NaPdPtO4 (Imma); r2SCAN; effective hole mass along the crystallographic c axis 2.6 m_e; mh* along b 3.6 m_e; a-axis hole effective mass 4.3 m_e
In11Sb3O24 (P1); r2SCAN; a-axis hole effective mass 3.8 m_e; hole effective mass at 22° from the b axis 25 m_e
MoTeS (R3m); r2SCAN+rVV10; hole eff. mass (ab plane) 0.77 m_e; effective hole mass along the crystallographic c axis 1.9 m_e
GeAsP (P1); r2SCAN+rVV10; hole effective mass at 17° from the normal to the ab plane 0.17 m_e; hole effective mass along a direction 25° from [110] 1.2 m_e; hole effective mass along a direction 21° from [1−10] 3.4 m_e
CsY(SeO4)2 (P-3); r2SCAN; hole eff. mass (ab plane) 8.2 m_e; effective hole mass along the crystallographic c axis 18 m_e
barium stannate (Pnma); r2SCAN; mh* along b 2.2 m_e; effective hole mass along the crystallographic c axis 3.5 m_e; a-axis hole effective mass 24 m_e
C42H22N8O2 (C2); r2SCAN+rVV10; effective hole mass along the crystallographic c axis 31 m_e; mh* along b 40 m_e
CaCu2O3 (Pmmn); r2SCAN; a-axis hole effective mass 0.41 m_e; mh* along b 11 m_e; effective hole mass along the crystallographic c axis 24 m_e
CrTiV2O10 (P-4m2); r2SCAN+rVV10; hole eff. mass (ab plane) 2.0 m_e; effective hole mass along the crystallographic c axis 3.2 m_e
C14H13BrN2PdS (P-1); r2SCAN+rVV10; hole effective mass along a direction 12° from [1−10] 3.1 m_e; hole effective mass along a direction 4° from [11−1] 14 m_e; hole effective mass along a direction 9° from [111] 19 m_e
cesium periodate (Pnma); r2SCAN; mh* along b 5.9 m_e; effective hole mass along the crystallographic c axis 42 m_e
Rb2CrI2Cl2 (Cmce); r2SCAN+U+rVV10; mh* along b 1.2 m_e; effective hole mass along the crystallographic c axis 1.2 m_e; a-axis hole effective mass 5.8 m_e